Computed values

compound; symmetry; case; method; remark; CBM effective mass [mₑ]; measured
Cl2 F2 Ru1; Cmmm, no. 65; -; GGA-PBEsol; "not the ground state; doubtful: the gap is so narrow that the bands may be inverted"; 2.17; -
Cs1 H3 Sr1; Pm-3m, no. 221; on the lattice of CsCaH3; LAK; -; 0.44; -
Mg5 Se4 Te1; I4/mmm, no. 139; -; r²SCAN; -; 0.34; -
As2 Os2 Se1 Te1; P-1, no. 2; -; r2SCAN+rVV10; -; 0.57; -
CdZn6Te7; R3m; -; GGA-PBEsol; -; 0.08; -
Cu1 In1 O6 Si2; R3, no. 146; -0.5% biaxial strain in the (0001) plane; HSE; -; 0.37; -
Al2 Mg2 Mn1 S6; C2/m, no. 12; -; r²SCAN; -; 0.59; -
Cu2MnSiS3Se; Cm; -; GGA-PBEsol; -; 1.51; -
Ga2 Se2 Te1; I41md, no. 109; +0.75% biaxial strain in the (001) plane; GGA-PBEsol; -; 0.36; -
Cu2 Se3 Si1; P21/c, no. 14; -; r²SCAN; -; 0.17; -
Hf2 In1 O7 Y1; Imma, no. 74; -; GGA-PBEsol; -; 0.31; -
C1 In2 N2 O2; P63/mmc, no. 194; -; HSE; -; 0.42; -
Se5 Ta2; Pmmn, no. 59; -1% biaxial strain in the (001) plane; r2SCAN+D3(BJ); -; 0.49; -
orthorhombic WO3; Pbcn, no. 60; -1% biaxial strain in the (001) plane; HSEsol; -; 0.40; unstrained WO3 (P21/c): electron mass 0.9 m_e (298 K, approximate value)
calcite-type FeBO3; -; +2% uniaxial strain along [0001], other dimensions held; GGA-PBEsol; doubtful; 1.83; -
C3H9ClSi; P21/m; -; TM; -; 0.56; -
SnGe3O8; C2/m; -; r²SCAN; -; 0.24; -
In2S3; Cc; -4.5% uniaxial strain along [010]; mBEEF; -; 0.28; -
CH7F5N6O2S; P-1, no. 2; -; HSE06+D3(BJ); -; 6.28; -
Ga2 Ge1 O6 Zn1; R3, no. 146; -; HSE; -; 0.26; -
Kr; Fm-3m, no. 225; at 2 GPa; HSE06+D3; -; 0.41; Kr (solid, Fm-3m) at ambient pressure: electron mass 0.5 m_e (from Wannier series of methyl iodide impurity, impurity absorption spectra)
As1 Ba1 K1; P-62m, no. 189; -; r²SCAN; -; 0.25; -
F6 Na2 Zr1; P-31m, no. 162; -; r²SCAN; -; 6.26; -
Br2 H6 S1 Se1; R3m, no. 160; -; HSE06+D3; -; 0.35; -
Br3 Cl1 Cs2 Ge1; Immm, no. 71; -1% biaxial strain in the (001) plane; vdW-DF-C09; -; 0.19; -
N; P-1; -; HSE06+D3(BJ); -; 1.24; -
Al3 Ge2 O14 Sr3 Ta1; P321, no. 150; on the lattice of Sr3Ga3Ge2TaO14; GGA-PBEsol; -; 0.44; -
Al1 K1 Se2; I4/mcm, no. 140; +1.2% biaxial strain in the (001) plane; r²SCAN; -; 0.24; -
RbTaP2O8; C2/m; -; SCAN; -; 1.29; -
Te2Se; P63mc; -; rev-vdW-DF2; doubtful: the gap is so narrow that the bands may be inverted; 0.08; -
Ga1 In1 O4 Zn1; R3m, no. 160; -; GGA-PBEsol; -; 0.19; Ga1 In1 O4 Zn1 (amorphous): electron mass 0.34 m_e
PbZrO3; Pbam; +2% biaxial strain in the (001) plane; r²SCAN; -; 0.38; -